DFT results

| Formula | Space group | Functional | Result |
|---|---|---|---|
| ThIr₂ | Fd3̄m, no. 227 | DFT (r2SCAN) | smallest principal plasma frequency 4.13 eV; intraband plasma frequency maximised over crystal directions 4.13 eV; root-mean-square Fermi speed ⟨v_F²⟩^(1/2) 3.35 10⁵ m/s; ρλ 10.4 10⁻¹⁶ Ω m²; resistivity–mean free path product along the most favorable axis 10.4 10⁻¹⁶ Ω m²; resistivity times electron mean free path along the axis where the product is largest 10.4 10⁻¹⁶ Ω m² |
| CoBe12 | I4/mmm | DFT (PBE) | smallest principal plasma frequency 3.51 eV; intraband plasma frequency maximised over crystal directions 4.06 eV; root-mean-square Fermi speed ⟨v_F²⟩^(1/2) 5.13 10⁵ m/s; ρλ 19.7 10⁻¹⁶ Ω m²; resistivity–mean free path product along the most favorable axis 18.3 10⁻¹⁶ Ω m²; resistivity times electron mean free path along the axis where the product is largest 20.4 10⁻¹⁶ Ω m² |
| YAlGe | Cmcm, no. 63 | DFT (r2SCAN) | smallest principal plasma frequency 3.38 eV; intraband plasma frequency maximised over crystal directions 4.76 eV; root-mean-square Fermi speed ⟨v_F²⟩^(1/2) 7.05 10⁵ m/s; ρλ 21.1 10⁻¹⁶ Ω m²; resistivity–mean free path product along the most favorable axis 15.3 10⁻¹⁶ Ω m²; resistivity times electron mean free path along the axis where the product is largest 30.0 10⁻¹⁶ Ω m² |
| Sr4InGe3 | Pmm2 | DFT (r2SCAN) | smallest principal plasma frequency 0.56 eV; intraband plasma frequency maximised over crystal directions 3.05 eV; root-mean-square Fermi speed ⟨v_F²⟩^(1/2) 5.23 10⁵ m/s; ρλ 51.9 10⁻¹⁶ Ω m²; resistivity–mean free path product along the most favorable axis 27.2 10⁻¹⁶ Ω m²; resistivity times electron mean free path along the axis where the product is largest 740.5 10⁻¹⁶ Ω m² |
| Sc₃Ru₃GeAs₂ | P6̄2m, no. 189 | DFT (r2SCAN) | smallest principal plasma frequency 1.17 eV; intraband plasma frequency maximised over crystal directions 6.18 eV; root-mean-square Fermi speed ⟨v_F²⟩^(1/2) 5.68 10⁵ m/s; ρλ 21.3 10⁻¹⁶ Ω m²; resistivity–mean free path product along the most favorable axis 7.9 10⁻¹⁶ Ω m²; resistivity times electron mean free path along the axis where the product is largest 148.6 10⁻¹⁶ Ω m² |
| Sc2Rh3Zn | P-3m1 | DFT (r2SCAN) | smallest principal plasma frequency 4.40 eV; intraband plasma frequency maximised over crystal directions 4.64 eV; root-mean-square Fermi speed ⟨v_F²⟩^(1/2) 7.15 10⁵ m/s; ρλ 17.7 10⁻¹⁶ Ω m²; resistivity–mean free path product along the most favorable axis 17.2 10⁻¹⁶ Ω m²; resistivity times electron mean free path along the axis where the product is largest 18.8 10⁻¹⁶ Ω m² |
| NbPdSi | Pnma, no. 62 | DFT (PBE) | smallest principal plasma frequency 2.58 eV; intraband plasma frequency maximised over crystal directions 2.77 eV; root-mean-square Fermi speed ⟨v_F²⟩^(1/2) 2.61 10⁵ m/s; ρλ 19.4 10⁻¹⁶ Ω m²; resistivity–mean free path product along the most favorable axis 18.0 10⁻¹⁶ Ω m²; resistivity times electron mean free path along the axis where the product is largest 20.9 10⁻¹⁶ Ω m² |
| Pd₃HgTl₂ | P6/mmm, no. 191 | DFT (r2SCAN) | smallest principal plasma frequency 4.08 eV; intraband plasma frequency maximised over crystal directions 7.64 eV; root-mean-square Fermi speed ⟨v_F²⟩^(1/2) 8.04 10⁵ m/s; ρλ 15.1 10⁻¹⁶ Ω m²; resistivity–mean free path product along the most favorable axis 8.9 10⁻¹⁶ Ω m²; resistivity times electron mean free path along the axis where the product is largest 23.4 10⁻¹⁶ Ω m² |
| SrIn₂ | Imma, no. 74 | DFT (r2SCAN) | smallest principal plasma frequency 2.34 eV; intraband plasma frequency maximised over crystal directions 3.54 eV; root-mean-square Fermi speed ⟨v_F²⟩^(1/2) 6.00 10⁵ m/s; ρλ 36.2 10⁻¹⁶ Ω m²; resistivity–mean free path product along the most favorable axis 27.2 10⁻¹⁶ Ω m²; resistivity times electron mean free path along the axis where the product is largest 52.6 10⁻¹⁶ Ω m² |
| LuNiIrB | C2, no. 5 | DFT (PBE) | smallest principal plasma frequency 1.88 eV; intraband plasma frequency maximised over crystal directions 2.65 eV; root-mean-square Fermi speed ⟨v_F²⟩^(1/2) 2.09 10⁵ m/s; ρλ 23.4 10⁻¹⁶ Ω m²; resistivity–mean free path product along the most favorable axis 17.7 10⁻¹⁶ Ω m²; resistivity times electron mean free path along the axis where the product is largest 29.2 10⁻¹⁶ Ω m² |
| SrIn3 | Pm-3m | DFT (r2SCAN) | smallest principal plasma frequency 6.90 eV; intraband plasma frequency maximised over crystal directions 6.90 eV; root-mean-square Fermi speed ⟨v_F²⟩^(1/2) 10.44 10⁵ m/s; ρλ 11.0 10⁻¹⁶ Ω m²; resistivity–mean free path product along the most favorable axis 11.0 10⁻¹⁶ Ω m²; resistivity times electron mean free path along the axis where the product is largest 11.0 10⁻¹⁶ Ω m² |
| Rh2GaAl | P4/mmm | DFT (r2SCAN) | smallest principal plasma frequency 4.66 eV; intraband plasma frequency maximised over crystal directions 5.09 eV; root-mean-square Fermi speed ⟨v_F²⟩^(1/2) 6.96 10⁵ m/s; ρλ 16.4 10⁻¹⁶ Ω m²; resistivity–mean free path product along the most favorable axis 15.6 10⁻¹⁶ Ω m²; resistivity times electron mean free path along the axis where the product is largest 18.3 10⁻¹⁶ Ω m² |
| MgPd₂Sn₂ | P4̄m2, no. 115 | DFT (r2SCAN) | smallest principal plasma frequency 5.67 eV; intraband plasma frequency maximised over crystal directions 6.35 eV; root-mean-square Fermi speed ⟨v_F²⟩^(1/2) 8.27 10⁵ m/s; ρλ 11.4 10⁻¹⁶ Ω m²; resistivity–mean free path product along the most favorable axis 10.5 10⁻¹⁶ Ω m²; resistivity times electron mean free path along the axis where the product is largest 13.8 10⁻¹⁶ Ω m² |
| NaAl₅Ge | P4/nmm, no. 129 | DFT (PBEsol) | smallest principal plasma frequency 1.14 eV; intraband plasma frequency maximised over crystal directions 7.80 eV; root-mean-square Fermi speed ⟨v_F²⟩^(1/2) 9.68 10⁵ m/s; ρλ 12.3 10⁻¹⁶ Ω m²; resistivity–mean free path product along the most favorable axis 8.3 10⁻¹⁶ Ω m²; resistivity times electron mean free path along the axis where the product is largest 278.3 10⁻¹⁶ Ω m² |
| RhCuBe₂ | P4/mmm, no. 123 | DFT (r2SCAN) | smallest principal plasma frequency 5.52 eV; intraband plasma frequency maximised over crystal directions 7.21 eV; root-mean-square Fermi speed ⟨v_F²⟩^(1/2) 7.80 10⁵ m/s; ρλ 9.4 10⁻¹⁶ Ω m²; resistivity–mean free path product along the most favorable axis 8.1 10⁻¹⁶ Ω m²; resistivity times electron mean free path along the axis where the product is largest 13.9 10⁻¹⁶ Ω m² |
| ThBeGe | P6₃/mmc, no. 194 | r2SCAN+rVV10 | smallest principal plasma frequency 2.76 eV; intraband plasma frequency maximised over crystal directions 3.26 eV; root-mean-square Fermi speed ⟨v_F²⟩^(1/2) 6.48 10⁵ m/s; ρλ 33.7 10⁻¹⁶ Ω m²; resistivity–mean free path product along the most favorable axis 31.0 10⁻¹⁶ Ω m²; resistivity times electron mean free path along the axis where the product is largest 40.8 10⁻¹⁶ Ω m² |
| Zr₂Ir | I4/mcm, no. 140 | r2SCAN+rVV10 | smallest principal plasma frequency 3.41 eV; intraband plasma frequency maximised over crystal directions 3.50 eV; root-mean-square Fermi speed ⟨v_F²⟩^(1/2) 3.01 10⁵ m/s; ρλ 13.9 10⁻¹⁶ Ω m²; resistivity–mean free path product along the most favorable axis 13.0 10⁻¹⁶ Ω m²; resistivity times electron mean free path along the axis where the product is largest 14.4 10⁻¹⁶ Ω m² |
| BaIrN | P4/mmm, no. 123 | PBE+D3 | smallest principal plasma frequency 2.06 eV; intraband plasma frequency maximised over crystal directions 8.98 eV; root-mean-square Fermi speed ⟨v_F²⟩^(1/2) 8.86 10⁵ m/s; ρλ 15.1 10⁻¹⁶ Ω m²; resistivity–mean free path product along the most favorable axis 5.8 10⁻¹⁶ Ω m²; resistivity times electron mean free path along the axis where the product is largest 73.5 10⁻¹⁶ Ω m² |
| BaIr2P2 | I4/mmm | DFT (r2SCAN) | smallest principal plasma frequency 4.15 eV; intraband plasma frequency maximised over crystal directions 4.43 eV; root-mean-square Fermi speed ⟨v_F²⟩^(1/2) 5.45 10⁵ m/s; ρλ 15.1 10⁻¹⁶ Ω m²; resistivity–mean free path product along the most favorable axis 14.4 10⁻¹⁶ Ω m²; resistivity times electron mean free path along the axis where the product is largest 16.6 10⁻¹⁶ Ω m² |
| YPdIn₂ | Cmcm, no. 63 | DFT (r2SCAN) | smallest principal plasma frequency 2.89 eV; intraband plasma frequency maximised over crystal directions 4.33 eV; root-mean-square Fermi speed ⟨v_F²⟩^(1/2) 5.41 10⁵ m/s; ρλ 21.1 10⁻¹⁶ Ω m²; resistivity–mean free path product along the most favorable axis 15.4 10⁻¹⁶ Ω m²; resistivity times electron mean free path along the axis where the product is largest 31.3 10⁻¹⁶ Ω m² |
| γ′-Fe4N | Pm-3m | DFT (PBE) | smallest principal plasma frequency 3.75 eV; intraband plasma frequency maximised over crystal directions 3.75 eV; root-mean-square Fermi speed ⟨v_F²⟩^(1/2) 2.69 10⁵ m/s; ρλ 11.0 10⁻¹⁶ Ω m²; resistivity–mean free path product along the most favorable axis 11.0 10⁻¹⁶ Ω m²; resistivity times electron mean free path along the axis where the product is largest 11.0 10⁻¹⁶ Ω m² |
| LaPtSi | I4₁md, no. 109 | r2SCAN+rVV10 | smallest principal plasma frequency 2.64 eV; intraband plasma frequency maximised over crystal directions 3.22 eV; root-mean-square Fermi speed ⟨v_F²⟩^(1/2) 3.47 10⁵ m/s; ρλ 21.1 10⁻¹⁶ Ω m²; resistivity–mean free path product along the most favorable axis 18.8 10⁻¹⁶ Ω m²; resistivity times electron mean free path along the axis where the product is largest 27.9 10⁻¹⁶ Ω m² |
| NaLi₂PtH₃ | P4/mmm, no. 123 | DFT (PBEsol) | smallest principal plasma frequency 0.34 eV; intraband plasma frequency maximised over crystal directions 4.15 eV; root-mean-square Fermi speed ⟨v_F²⟩^(1/2) 7.86 10⁵ m/s; ρλ 35.8 10⁻¹⁶ Ω m²; resistivity–mean free path product along the most favorable axis 24.0 10⁻¹⁶ Ω m²; net transport spin polarization along the majority-spin direction 0.0 % |
| Nb₆Cu₄Ga₃ | P2₁2₁2₁, no. 19 | DFT (r2SCAN) | smallest principal plasma frequency 0.94 eV; intraband plasma frequency maximised over crystal directions 1.62 eV; ρλ 41.3 10⁻¹⁶ Ω m²; resistivity–mean free path product along the most favorable axis 28.2 10⁻¹⁶ Ω m²; resistivity times electron mean free path along the axis where the product is largest 72.0 10⁻¹⁶ Ω m²; root-mean-square Fermi speed ⟨v_F²⟩^(1/2) 1.29 10⁵ m/s |